{"compound": "Ca3Ni on amorphous HfO2", "method": "r²SCAN with HSE06 band edges", "remark": "a learned potential made the glass; doubtful", "hole barrier [eV]": 4.606}
{"compound": "amorphous SiO2 with a Pb3Bi overlayer", "method": "r²SCAN with HSE06 band edges", "remark": "a learned potential made the glass; doubtful", "hole barrier [eV]": 5.334}
{"compound": "Fm-3m Ag(111) on R-3c InF3(0001)", "method": "r²SCAN+rVV10", "remark": "this method failed a lab check: work of separation", "work of separation [J/m²]": 0.59}
{"compound": "P63/mmc Hf3Al3C5(0001)/P42/mnm MnF2(101) stack", "method": "r²SCAN+rVV10", "shortest distance across [Å]": 1.77, "interface dipole [eV]": -0.66}
{"compound": "junction between β-Al1.25In0.25Ga0.5O3 and β-Al1.5In0.25Ga0.25O3 on β-Ga2O3(010)", "method": "a dielectric-dependent hybrid with spin–orbit coupling", "remark": "this method failed a lab check: barrier for holes", "hole barrier from the first layer into the second [eV]": 0.047}
{"compound": "CdS0.5625Se0.4375/MgSe on CdS0.375Se0.625(001)", "method": "HSE06 with spin–orbit coupling", "electron barrier from the first layer into the second [eV]": 1.237, "hole barrier from the first layer into the second [eV]": 0.509, "calculated first layer's gap [eV]": 1.699, "calculated second layer's gap [eV]": 3.445}
{"compound": "crystalline MoNbC2 on amorphous HfO2 with 2 O/nm² between them", "method": "r²SCAN with HSE06 band edges", "remark": "a learned potential made the glass; doubtful", "hole barrier [eV]": 2.757}
{"compound": "amorphous Sc0.6B0.4O1.5/4H-SiC interface", "method": "r2SCAN", "remark": "a learned potential made the glass", "insulator density [g/cm³]": 2.777, "insulator's optical permittivity": 3.118}